Formula & Space group & Case & Theory & Remark & Result \\
\hline
CsNa2TaSeS3 & Cm & - & DFT-HSE06 & - & calculated band gap 3.32 eV \\
Cs2RuF2IBr3 & Fmm2 & - & DFT-r2SCAN & doubtful & mean electron mass 5.92 electron masses \\
ordered TaW4.5Mo0.5 & - & slab model of the (10-10) surface, about 8 Å thick ({211} on the underlying cubic axes), with Co for the outermost W & HSE12s & - & net moment 0.48 μB per atom \\
KLi6IrO6 & R-3m & neutral O vacancy, 28-atom cell & PBEsol+SOC & - & density of states within about 0.4 eV of the Fermi level 0.321 states/eV per atom; net spin moment of the cell 1.679 μB; largest spin moment on one atom 0.817 μB; largest orbital moment on one atom, in size 0.457 μB \\